## rearranged form of bare monoclinic ZrO2(001), after replacing 0.9 O per nm² by S, surface unit cell of 1.07 nm²
RPBE//r2SCAN+rVV10 results
vacuum level offset between the modified and unmodified surfaces (modified minus unmodified), referenced to the bulk-like region of the slab: 0.12 eV

## Mg_4 on the (101) surface of α-cristobalite SiO2 bearing 4.9 F atoms per nm², unreacted with the surface
HSE06+D3(BJ)//r2SCAN+rVV10 results
remark: the same calculation in r2SCAN+rVV10 missed its lab check; the flat form may be barely stable, or a saddle; the flat form isn't level
E_upright/heaped − E_flat: -0.48 eV

## beta-Ga2O3, Be–Ti defect pair (BeGa–TiGa), charge +1, spin 1/2, on the Ga site with 4 O at a mean 1.84 Å and the Ga site with 6 O at a mean 2.00 Å, about Cs symmetry, nucleus: Ga with 4 O at 1.83 to 1.88 Å, 3.35 Å from the atom with the most spin, mean of 2 alike
DD-PBE0 on HSE06 geometries results
⁶⁹Ga quadrupole coupling constant: 20.8 MHz
Voronoi spin population of the atom: 0.000 electrons

## C (space group Fd-3m), S at a substitutional site (SC), charge -1, spin 1/2, about C2v symmetry, nucleus: C with 4 C at 1.52 to 1.55 Å, 3.75 Å from the atom with the most spin, mean of 4 alike
DFT-HSE06 results
remark: probably depends on the cell's size
principal ¹³C hyperfine coupling constant of smallest magnitude: 25.6 MHz
intermediate-magnitude principal value of the ¹³C hyperfine tensor: 25.7 MHz
largest-magnitude principal value of the ¹³C hyperfine tensor: 28.8 MHz
core-polarization correction to the ¹³C Fermi-contact hyperfine coupling: -0.47 MHz

## a-GaZnO (Ga:Zn = 2:1), O atom (bonded to 2 Ga and 2 Zn; to 1 Ga and 2 Zn without the defect; 3.81 Å from the defect) at an O vacancy (charge 0; the missing O was bonded to 2 Ga and 2 Zn; nearest metals Zn at 2.1 Å, Ga at 2.2 Å, Ga at 2.2 Å, Zn at 2.3 Å and Ga at 3.5 Å)
DFT-r2SCAN results
remark: not checked against measurements; a learned potential made the glass; with the core hole its sign may differ
O 1s XPS binding energy shift (initial-state approximation) referenced to the mean of all O sites in the defect-free film: -0.23 eV
initial-state O 1s core-level binding energy shift relative to the same atom in the defect-free structure: 0.87 eV

## the reaction Al(CH3)3* → Al(CH3)2* + CH3* on Al/Ir-terminated IrAl(110) precovered with 15.6 Ir per nm², 1.02 nm² cell
RPBE//rev-vdW-DF2 results
remark: an adsorbed state may be short-lived; no saddle, as the path falls straight to the products; a reactant or product has no intact minimum
ΔE from the separately adsorbed products to the top of the proposed path: 0.41 eV

## fluorinated monoclinic HfO2(-111), with 18.3 F per nm², ligand transfer F* + CH3COOH → CH3COO* + HF, which hands CH3COO to a top Hf atom (originally bonded to 5 F and 3 O), 1.31 nm² cell
RPBE//r2SCAN+rVV10 results
remark: not checked against measurements; other bonds change too; the starting site has a lower form; the surface is metastable, as it has a lower form
reaction energy to the adsorbed products, referenced to the separated reactants, excluding desorption: 0.98 eV

## Mo (space group Im-3m), ordered substitutional alloy with V occupying 1/16 of the Mo sites, neutral Mo15V supercell, space group Pm-3m, uniaxial tension along [100], transverse stresses relaxed
DFT-r2SCAN results
true tensile stress σ at ε = 1%: 3.99 GPa
true tensile stress σ at ε = 2.5%: 9.49 GPa
true tensile stress σ at ε = 5%: 17.7 GPa
true tensile stress σ at ε = 7.5%: 24.6 GPa
true tensile stress σ at ε = 10%: 29.2 GPa
true tensile stress σ at ε = 12.5%: 31.0 GPa

## GaAs (gallium arsenide), Ar interstitial defect (Ar_i), lowest-energy structure on the migration pathway
DFT-HSE06 results
remark: the same calculation in r2SCAN missed its lab check
triply degenerate eigenvalue of the elastic dipole tensor (q = 0, > 0 for dilatation of the crystal): 12.5 eV

## an O vacancy near the interface of orthorhombic HfO2(100) on amorphous Al2O3, 0.1 Å into the orthorhombic HfO2 from interface 2, at a site bonded to 1 Al + 2 Hf
DFT-r2SCAN results
remark: one site in one model; includes a wider rearrangement of the stack; the same calculation in HSE06 missed its lab check
disproportionation energy U_eff for 2 D^q → D^(q+1) + D^(q−1), q = -1: -0.12 eV

## hydroxylated bixbyite In2O3(111) with 3.4 bridging OH/nm², reaction OH* + H2S → SH* + H2O (surface group's replacement), surface cell area 1.78 nm²
transition-state theory on ωB97M-V//r2SCAN+rVV10 results
remark: not checked against measurements; a barrierless path may exist; the product isn't quite the equation's; the saddle may be that of another motion
lg(k/s⁻¹), intermediate → TS, at 100 °C: 9.8
lg(k/s⁻¹), intermediate → TS, at 200 °C: 10.3
lg(k/s⁻¹), intermediate → TS, at 300 °C: 10.6
lg(k/s⁻¹), intermediate → TS, at 400 °C: 10.9

## Zn monomer at a close-packed step on W(110)
transition-state theory on r2SCAN+rVV10 results
remark: this method missed its lab check on barriers; the slab's magnetism may be an artefact
hopping rate per path along the step edge, at its foot, at 25 °C: 1e+06 s⁻¹
hopping rate per path along the step edge, at its foot, at 100 °C: 2e+07 s⁻¹
hopping rate per path along the step edge, at its foot, at 250 °C: 5.9e+08 s⁻¹
hopping rate per path along the step edge, at its foot, at 400 °C: 3.9e+09 s⁻¹

## Pt2Si (space group I4/mmm), free-standing 0.92 nm diameter [110] nanowire, 24 atoms per repeat, as Pt16Si8
PBEsol on rescaled r2SCAN geometries results
N(EF): 0.230 states/(eV atom)

## Mo diffusion along the Σ11 (113)[1-10] symmetric tilt grain boundary in fcc Rh
DFT-r2SCAN results
remark: this method missed its lab check
relative energy of substitutional Mo, referenced to the most stable Mo state there: 0.00 eV
relative energy of the substitutional Mo–vacancy pair on Rh sites, referenced to the most stable Mo state there: 1.47 eV

## tetragonal TiSrO3, Ir-for-Ti substitution (IrTi), N↑ − N↓ equivalent to 3 μB at q = +2 and 2 μB at q = +1
DFT-HSE06 results
remark: depends on the cell's size; may include a distortion of the host itself
(1+/2+) CTL above the VBM: 1.28 eV
(1+/2+) CTL below the CBM: 2.07 eV

## BN (space group P63/mmc), hexagonal layered structure stretched along [2-1-10], all other stress components relaxed
optB88-vdW results
true tensile stress σ at ε = 1%: 8.12 GPa
true tensile stress σ at ε = 2.5%: 19.5 GPa
true tensile stress σ at ε = 5%: 37.0 GPa
true tensile stress σ at ε = 7.5%: 52.0 GPa
true tensile stress σ at ε = 10%: 64.6 GPa
true tensile stress σ at ε = 12.5%: 75.4 GPa

## Si, Te–Te defect pair (TeSi–TeSi), N↑ − N↓ equivalent to 1 μB at q = +1 and 0 μB at q = 0
HISS results
remark: depends on the cell's size; such values missed their lab check
relaxation energy in charge state +1, from the equilibrium geometry of charge state 0: 0.01 eV
Huang–Rhys factor for lattice relaxation after the charge-state change 0 → +1, evaluated in charge state +1: 1.2
effective phonon energy ħΩ in charge state +1, along the +1/0 configuration coordinate: 12 meV
relaxation energy in charge state 0, from the equilibrium geometry of charge state +1: 0.01 eV
Huang–Rhys factor for lattice relaxation after the charge-state change +1 → 0, evaluated in charge state 0: 1.1
effective phonon energy ħΩ in charge state 0, along the +1/0 configuration coordinate: 11 meV

## amorphous phase of In-Ga-Zn-O with 2:3:1 cation stoichiometry, O atom (bonded to 2 In, 1 Ga and 1 Zn; 2.83 Å from the defect) at interstitial H (charge -1; as H on metal; nearest metals Zn at 1.6 Å, Zn at 1.8 Å, In at 2.6 Å, Ga at 3.1 Å and Ga at 3.4 Å)
DFT-r2SCAN results
remark: such values missed their lab check; a learned potential made the glass; usually not the lowest form at this charge; includes a lasting rearrangement of the glass
¹⁷O quadrupolar coupling constant C_Q: -1.85 MHz
quadrupolar asymmetry parameter ηQ: 0.75

## Rh at the Σ5 (310)[001] symmetric tilt grain boundary in fcc Cu, one solute atom per 0.81 nm²
DFT-r2SCAN results
remark: this method missed its lab check
lowest segregation energy, referenced to a substitutional site in bulk Cu (negative values favour segregation): -0.26 eV

## Ge, vacancy–H defect pair (V_Ge–H_i), at the measured lattice, charge 0, spin 1/2, about Cs symmetry, nucleus: Ge with 3 Ge at 2.46 to 2.48 Å and 1 H at 2.75 Å, with the most spin
DD-PBE0 on HSE06 geometries results
remark: probably depends on the cell's size; sensitive to the k-mesh; rough, as it's sensitive to the k-mesh; the isotropic part lacks core polarization
a_iso(⁷³Ge): -133 MHz
⁷³Ge axial hyperfine parameter b (defined by A∥ = a + 2b): -11.6 MHz

## hydroxyl-covered anatase TiO2(001) with a terminal OH density of 4.7 × 10¹⁴ cm⁻², O atom (in C6H15O3Ti; bonded to C and Ti; one of 2 alike) of the adsorbed product of the step O-H* + Ti(OEt)4 → O-Ti(OEt)3* + EtOH, surface concentration Γ = 0.78 nm⁻²
r2SCAN on r2SCAN+rVV10 geometries results
remark: the real surface's full reconstruction is left out; the product may have lower forms
ground-state QTAIM charge of O: -1.11 e
Bader charge of O with the core hole (hole charge included): -0.68 e
Bader electrons gained by the adsorbate upon core-hole creation (overestimates the charge transfer): 0.26
range (max − min) of O 1s shifts over like atoms in the initial-state approximation: 0.18 eV

## post-reaction complex of the gas-phase protolysis RuCl2(CO)3 + HI → RuClI(CO)3 + HCl, spin-zero state
ωB97M-V//ωB97X-D3(BJ) results
remark: not checked against measurements
H(298 K) − ΣH(free reactants, 298 K): -102.1 kJ/mol

## an As vacancy near the interface of Al2O3 on As-terminated GaAs(001), 9.4 Å into the GaAs from interface 1, the upper As-terminated (001) face of GaAs against Al2O3, at a site bonded to 4 Ga, Fermi level at the VBM of GaAs, against grey As
DFT-r2SCAN results
remark: one site in one model; the defect moves or rebonds away from this site; not converged with the cell's size; not checked against measurements
formation energy of the -2 charge state: 4.91 eV
formation energy of the -3 charge state: 5.37 eV

## the reaction CHCC* → CCC* + H* on Al-terminated D023-ZrAl3(110)
optB88-vdW//rev-vdW-DF2 results
remark: the same calculation in rev-vdW-DF2 missed its lab check
energy barrier for the surface reaction from the adsorbed initial state: 1.08 eV

## the aqueous cleavage of the In-O bond of In(OH)2(H2O)-OSn(OH)3 (a cluster model of an oxide of In, Ga, Zn or Sn, such as IGZO or ITO) by HCl, 3 further explicit waters, etchant at 1 mol/L, its parts already together, a path on which the metal first binds the new group
r2SCAN-D4/SMD//B3LYP-D4 results
remark: this method missed its lab check; includes the metal's uptake of water; the metal may hold too few waters; forms with a further bridge, which can be much lower, were left out
activation free energy from the separated reactants to the first transition state (In–Cl bond formation) at 25 °C: -106.0 kJ/mol
Gibbs free energy change from the separated reactants to the product complex at 25 °C: -128.9 kJ/mol

## amorphous Al2O3 on amorphous InGa3Zn2O8, O atom (bonded to 1 Ga at 1.95 Å, 1 W at 1.96 Å and 1 Zn at 2.00 Å; bonded to the added W; 1.6 Å into the amorphous InGa3Zn2O8 from the interface) at W on Ga's site with added H (charge +4; 2.5 Å into the amorphous InGa3Zn2O8 from the interface) in a stack
HSE06 ΔSCF results
remark: atoms' shifts narrowly missed their lab check; one small model of the interface; includes a wider rearrangement of the stack; an unsure alignment; a lower structure may be missing
O 1s binding energy shift relative to the average inside the defect-free amorphous InGa3Zn2O8: 0.73 eV

## N diffusion toward the bulk at the Si-terminated ZrSi2(021) surface, c < a < b setting, N overlayer of 9.8 nm⁻² (6/cell), least-bound adatom moving from its lowest-energy surface site to its lowest-energy site at depth ≤ 2.58 Å, the rest remaining on the surface
BEEF-vdW + harmonic transition-state theory on rescaled rev-vdW-DF2 geometries and vibrations results
remark: not checked against measurements; the layer reconstructs the surface, and other reconstructions may be lower
decimal logarithm of the rate constant k in reciprocal seconds at 200 °C: 7.6
decimal logarithm of the rate constant k in reciprocal seconds at 300 °C: 8.6
decimal logarithm of the rate constant k in reciprocal seconds at 400 °C: 9.2

## amorphous phase of In-Ga-Zn-O with 1:1:4 cation stoichiometry, O atom (neighbours Ga at 1.86 Å (which has 4 O), Ga at 1.87 Å (3 O), Zn at 2.00 Å (4 O); 3.33 Å from the defect) at an O vacancy holding one H (charge 0; as H on metal; the missing O was bonded to 1 Ga and 2 Zn; nearest metals Zn at 1.7 Å, Ga at 1.8 Å, Zn at 2.1 Å, Zn at 3.1 Å and Zn at 3.2 Å)
LAK on r2SCAN geometries results
remark: a learned potential made the glass; it may ionize in a larger cell; this form is never the stable one in HSE06
s-projected atomic spin population (PAW sphere): 0.007 electrons
on-site p spin magnetisation within the PAW radius: 0.064 electrons

## GaN (gallium nitride), Sc–vacancy defect pair (ScGa–VN), charge +2, spin 1/2, about Cs symmetry, nucleus: Ga with 4 N at 1.93 to 2.04 Å, 5.13 Å from the atom with the most spin
r2SCAN on HSE06 geometries results
⁶⁹Ga quadrupole coupling constant: 24.1 MHz
Voronoi spin population of the atom: 0.004 electrons

## amorphous Ga-Zn oxide (Ga:Zn = 1:1), Ga atom (with a share of the trapped electrons; neighbours O at 1.87, 1.88 and 2.03 Å; H at 1.99 Å; nearest metal Zn at 2.40 Å; 1.72 Å from the defect) at an O vacancy holding one H (charge -1; as H on metal; the missing O was bonded to 2 Ga and 1 Zn; nearest metals Ga at 1.7 Å, Ga at 2.0 Å, Zn at 2.2 Å, Ga at 3.6 Å and Ga at 3.6 Å)
DFT-r2SCAN results
remark: not checked against measurements; a learned potential made the glass; metals trap two of the electrons; without the cell's charged background, about 0.2 eV higher per unit of positive charge; with the core hole its sign may differ
Ga 1s XPS binding energy shift (initial-state approximation) referenced to the mean of all Ga sites in the defect-free film: -0.04 eV
initial-state Ga 1s core-level binding energy shift relative to the same atom in the defect-free structure: -0.09 eV

## rhombohedral LaAlO3 (space group R-3c), Ag migration by the interstitial mechanism, path: the lowest for long-range travel, charge +2
DFT-HSE06 results
remark: rough, as the host's stress is far from linear; the supercell may bias an open shell's anisotropy; depends on the cell's size; not checked against measurements
dE_m/dε for in-plane biaxial strain, (001) plane (ε > 0 in tension): -84 meV/%
(∂Em/∂ε)_min over orientations, uniaxial stress along [100], tension positive: -101 meV/%
max. dE_m/dε over orientations (uniaxial stress ∥ [100], tensile ε > 0): 71 meV/%

## gaseous FeH2(CO)2, name: dicarbonyldihydridoiron
binary-encounter-Bethe (BEB) theory on Hartree-Fock orbitals with an ωB97M-V threshold results
remark: not checked against measurements
total electron-impact ionization cross section Q_ion(10 eV): 0.0256 Å²
total electron-impact ionization cross section Q_ion(12 eV): 0.378 Å²